Computed values

HCOOH on unpassivated In0.5Ga0.5As(110), adsorbed without dissociation, 0.69/nm² by ωB97M-V//r²SCAN+rVV10 (remark: the same calculation in r2SCAN+rVV10 missed its lab check; the alloy is an ordered stand-in) -> adsorption energy (negative if bound) -0.89 eV
elementary step *CH3CH2CH2CH2 → *CH3CH2CH2CH + *H on the Si/Ti-terminated (131) facet of TiSi2 (C54 structure, a < b < c) by r²SCAN+rVV10//rev-vdW-DF2 (remark: the same calculation in rev-vdW-DF2 missed its lab check) -> activation barrier from the adsorbed reactant 0.86 eV
single gallium atom on the (0001) face of ruthenium by r²SCAN+rVV10 -> distance to the nearest Ru atom (at its lowest site) 2.48 Å, height above the clean surface's outermost atom (at its lowest site) 1.88 Å, Bader charge (at its lowest site) 0.27 e, magnitude of its Hirshfeld spin moment (at its lowest site) 0.00 μB
non-crystalline In–Ga–Zn oxide with [In]:[Ga]:[Zn] = 3:2:1, Ga atom (bonded to 4 O at 1.82 to 1.92 Å), no defects, quench #7 by HSE06 on r²SCAN geometries (remark: such values missed their lab check; a learned potential made the glass) -> quadrupole coupling C_Q of ⁷¹Ga 21.1 MHz
Mo(110)-(2×1) with 0.5 ML of O in threefold hollow sites, N atom (in C2H6N; bonded to 2 C, and to 2 Mo of the surface) of reacted ZrCp(NMe2)3 (split into C9H17N2Zr (on Mo and O) and C2H6N (on Mo)), surface coverage 0.89 nm⁻² by r²SCAN ΔSCF on r²SCAN+rVV10 geometries (remark: not checked against measurements; other products may be lower) -> core-level N 1s binding-energy shift (relative to N bonded to 2 C and Zr in gaseous ZrCp(NMe2)3, a mean over 3 such atoms, after adding the adsorbate-free surface's work function) 0.57 eV, initial-state part of the N 1s shift (relative to N bonded to 2 C and Zr in gaseous ZrCp(NMe2)3, a mean over 3 such atoms, after adding the adsorbate-free surface's work function) 2.78 eV, final-state (screening) part of the N 1s shift (relative to N bonded to 2 C and Zr in gaseous ZrCp(NMe2)3, a mean over 3 such atoms, after adding the adsorbate-free surface's work function) -2.21 eV
sapphire (aluminum oxide), C_O–Hf_Al complex, charge -1, atom: Al with 1 C at 1.85 Å and 5 O at 1.88 to 2.07 Å, 1.9 Å from the defect by PBEsol ΔSCF on r²SCAN geometries (remark: such values missed their lab check, which had only other elements) -> core-level Al 2p binding-energy shift (relative to the perfect crystal) -1.58 eV
non-crystalline In–Ga–Zn oxide with [In]:[Ga]:[Zn] = 2:1:3, Zn atom (bonded to 4 O; to 5 O without the defect; 3.41 Å from the defect) at an O vacancy (charge +2; the missing O was bonded to 2 Ga and 1 Zn; nearest metals Ga at 1.4 Å, Zn at 2.2 Å, Ga at 2.5 Å, Zn at 2.7 Å and Zn at 2.8 Å) by r²SCAN (remark: such values missed their lab check; a learned potential made the glass; includes a lasting rearrangement of the glass) -> quadrupole coupling C_Q of ⁶⁷Zn 28.2 MHz, field-gradient asymmetry η 0.23
CH3CH2CHC* on Al/Cu-terminated θ-CuAl2(101) by RPBE//rev-vdW-DF2 (remark: the same calculation in rev-vdW-DF2 missed its lab check) -> formation energy (against CH4(g) and H2(g)) 4.85 eV